First-principles data

At the optB88-vdW level, dihafnium silicide (space group I4/mcm) shows a mean atomic volume of 19 Å³/atom.

According to HSE06, Na2Li2BaP2 (space group R-3m) has a mean atomic volume of 22 Å³/atom.